Calculated properties

## tetragonal In2GaAl3Sb6 in P-4m2, neutral Sb vacancy defect (site 3 of 3), 24-atom cell
HLE16 results
computed gap between filled and empty levels: 0.000 eV

## BN in F-43m, Cr substituting for B, 1 in 27
DFT (PBEsol) results
computed gap between filled and empty levels: 0.000 eV

## tetragonal Na2H4AlO4Cl in P4/nmm, substitutional N impurity at the O site, 1 in 16
HSE06 hybrid DFT results
computed gap between filled and empty levels: 3.583 eV
net spin moment of the cell: 1 μB
largest spin moment on one atom: 0.595 μB

## Hg7ZnTe8 in Amm2, neutral Te interstitial, 32-atom cell
DFT (PBEsol) results
remark: doubtful: the cell, or its vacuum, may be too small for this result
computed gap between filled and empty levels: 0.000 eV

## orthorhombic CuGa3Al2O8 in Imm2, substitutional S impurity at the O site (next to 2 Al and 2 Ga), 1 in 16
rMS-RPBEl results
computed gap between filled and empty levels: 0.000 eV

## monoclinic Ga4B3As7 in Cm, substitutional Pb impurity at the Ga site (site 3 of 4), 1 in 12
WC results
computed gap between filled and empty levels: 0.000 eV

## trigonal Sn2WMoS8 in P3m1
optB88-vdW results
computed gap between filled and empty levels: 0.000 eV

## monoclinic Ga8Te4SeS3 in Pm, substitutional Bi impurity at the Te site (site 4 of 4), 1 in 8
HSE06+D3(BJ) results
computed gap between filled and empty levels: 0.000 eV